Calculated properties

## Bi1 Sb1 Te3 [P2/m, No. 10], scandium-for-bismuth substitution (Sc(Bi)), an ordered alloy
r²SCAN+rVV10 results
shortest Sc–Te bond length, q = 0: 2.96 Å
Sc off-site displacement, q = 0: 0.22 Å